DFT results

Formula; Space group; Case; Method; Remark; Result; measured
rutile tin(IV) oxide(001) surface; P42/mnm; 8.1 Å film; r2SCAN+rVV10; doubtful: it includes the strain energy of another functional's geometry; surface energy σ 2.5 J m⁻²; -
MoNbN2; P3m1; -; DFT-PBE; -; "a 2.897 Å; unit-cell edge length c 11.49 Å"; -
Pt2NiCuAl5; P3m1; -; DFT-PBEsol; -; bulk elastic modulus 131 GPa; -
nitrate of potash-IV(010) surface; -; 10.6 Å film; DFT-HSE06; -; calculated Eg 4.5 eV; -
Ga3AsSb2(110) surface; Cmc21; 4.1 Å film; DFT-PBEsol; -; "mean NN distance 2.474 Å; film thickness t from the outermost nuclear positions 3.083 Å; minimum atomic pair distance r_min 2.407 Å"; -
ditantalum pentoxide; Cmmm; -; DFT (LDA); -; "a 3.822 Å; b-axis lattice constant 12.95 Å; unit-cell edge length c 3.848 Å"; -
ordered In0.75Ga0.25P0.5As0.5; Pm; -; PET-OMAD-S (machine-learned potential); -; "GH 29.15 GPa; polycrystalline Young's modulus (Hill) 75.37 GPa; energy relative to the composition-weighted average of In2PAs and Ga2PAs in their Pmn21 forms 17.91 meV atom⁻¹; Poisson's ratio (Voigt–Reuss–Hill average) 0.293; Vickers hardness HV from an empirical formula 4.401 GPa; polycrystalline longitudinal sound velocity 4.405 km/s"; -
ordered InTe0.5Se0.5; P3m1; -; HSE06@PBE; -; calculated Eg (direct) 0.717 eV; -
AgTaS3; Cmcm; Nb substituting for Ta, 1 in 6; DFT-r2SCAN; -; average DOS within approximately ±0.4 eV of the Fermi level 0.045 states/eV per atom; -
BiAl4As2Sb(11-20) surface; R3m; 10.7 Å film; DFT-PBE; -; ionization energy 4.7 eV; -
Ge3Si11; Imm2; -; DFT-PBE; doubtful: it includes the strain energy of another functional's geometry; formation enthalpy 0.0 eV atom⁻¹; -
CoSbS; Pbca; (001) surface, 5.8 Å film; DFT-PBEsol; -; calculated Eg 0.0 eV; CoSbS (Pbca): band gap = 0.69 eV (undoped, from high-temperature resistivity, Arrhenius fit of resistivity)